## Ti6AlAs2 (space group P31m), neutral Ti monovacancy (11-fold site), 27-atom supercell
DFT-PBEsol results
remark: doubtful: a label or description may not fit the structure that was computed
density of states within about 0.4 eV of the Fermi energy: 0.834 states/eV per atom

## SrVCoP2 (space group I-4m2), substitutional Cu on the Co site, 1 in every 5 substituted
r2SCAN+rVV10 results
density of states within about 0.4 eV of the Fermi energy: 0.553 states/eV per atom
spin polarisation in the vicinity of the Fermi level: -4.77 %
net spin magnetization integrated over the cell: 9.567 Bohr magnetons
highest spin moment of any atom: 1.252 Bohr magnetons

## ordered ScP0.5As0.5 (space group P4/mmm), substitutional Sn on the As site, 1 in every 8 substituted
DFT-PBEsol results
density of states within about 0.4 eV of the Fermi energy: 0.230 states/eV per atom

## ordered Si0.5Ge0.3125Sn0.1875 (space group P1), neutral Si monovacancy (site 6 of 8), 32-atom supercell
BEEF-vdW results
density of states within about 0.4 eV of the Fermi energy: 0.174 states/eV per atom

## D019 PuGa3, substitutional Pb on the Ga site, 1 in every 18 substituted
DFT (LDA) results
remark: not the ground state
density of states within about 0.4 eV of the Fermi energy: 1.806 states/eV per atom
spin polarisation in the vicinity of the Fermi level: 76.90 %
net spin magnetization integrated over the cell: 31.84 Bohr magnetons

## BaPt4B4 (space group I4/m), substitutional Ga on the B site, 1 in every 12 substituted
DFT (r2SCAN) results
density of states within about 0.4 eV of the Fermi energy: 0.249 states/eV per atom

## Ba2SrIn (space group P4/mmm), Sn substituting for In, 10% Sn
DFT (r2SCAN) results
density of states within about 0.4 eV of the Fermi energy: 0.996 states/eV per atom

## CoPtNi2 (space group P4/mmm), neutral Ni monovacancy, 32-atom supercell
DFT (r2SCAN) results
density of states within about 0.4 eV of the Fermi energy: 0.896 states/eV per atom
spin polarisation in the vicinity of the Fermi level: -70.45 %
net spin magnetization integrated over the cell: 32.13 Bohr magnetons
highest spin moment of any atom: 2.212 Bohr magnetons